{"formula": "Pt₃Pb₂TeS", "sg": "R3m, No. 160", "case": "biaxially strained by +1.5% in the (0001) plane, cell otherwise fixed", "xc": "DFT-PBEsol", "remark": "doubtful", "DOS near EF (about ±0.2 eV) [states/eV per atom]": 0.269}
{"formula": "HfPtS₄", "sg": "P2/m, No. 10", "xc": "PBE+D3(BJ)", "E_f [eV per atom]": -0.99}
{"formula": "Pb₄Sb₂O", "sg": "I4/mmm, No. 139", "xc": "DFT (LDA)", "remark": "doubtful", "DOS near EF (about ±0.2 eV) [states/eV per atom]": 0.121}
{"formula": "Mg₂Bi", "sg": "P6/mmm, No. 191", "xc": "DFT-PBE", "mean Fermi velocity ⟨vF⟩ [10⁵ m/s]": 8.967}
{"formula": "ScSbGe₂Te₂", "sg": "P4mm, No. 99", "case": "+0.5% (001) biaxial strain", "xc": "DFT-PBEsol", "volume per atom [Å^3/atom]": 23.3}
{"formula": "In₃P₂As", "sg": "P3m1, No. 156", "case": "-1.5% (0001) biaxial strain", "xc": "GW (G0W0@PBE)", "computed band gap [eV]": 0.63}
{"formula": "Sc2YN3", "sg": "P-3m1", "xc": "DFT-PBEsol", "E_f [eV per atom]": -1.98}
{"formula": "double perovskite Ba₂CaIrO₆", "case": "+2.4% [001] uniaxial strain", "xc": "DFT-PBE", "remark": "not the ground state", "volumetric mass density [g/cm3]": 6.549, "nearest-neighbor distance averaged over all atoms [angstrom]": 2.188, "distance from calcium to the closest atom in its first coordination shell [angstrom]": 2.261, "largest Ca–ligand distance in the first coordination shell [angstrom]": 2.353, "average lateral strain [%]": -0.497}
{"formula": "Sn₂BiTaO₆", "sg": "I4/m, No. 87", "xc": "SevenNet-0 (machine-learned potential)", "remark": "without LO-TO splitting", "highest-frequency Γ mode without LO–TO splitting [cm⁻¹]": 732}
{"formula": "BeZnO₂", "sg": "P3m1, No. 156", "xc": "DFT-PBE", "remark": "without LO-TO splitting", "highest-frequency Γ mode without LO–TO splitting [cm⁻¹]": 821}
{"formula": "ZrMoO₅", "sg": "I4mm, No. 107", "case": "under 5 GPa pressure", "xc": "DFT-PBEsol", "length of lattice vector a [angstrom]": 5.250, "lattice constant c [angstrom]": 9.420, "volumetric mass density [g/cm3]": 3.418, "nearest-neighbor distance averaged over all atoms [angstrom]": 1.838, "mean distance between the zirconium site and the 5 closest atoms [angstrom]": 1.994}
{"formula": "Co₂CuAl₂", "sg": "R3̄m, No. 166", "case": "-1.2% (0001) biaxial strain", "xc": "PET-OMat-S (machine-learned potential)", "ΔE vs. the undeformed cell [meV per atom]": 3.016, "average in-plane normal stress (+ tensile, − compressive) [GPa]": -3.250}